* Ba2NiLi (R3m): PBEsol formation enthalpy 0.09 eV atom⁻¹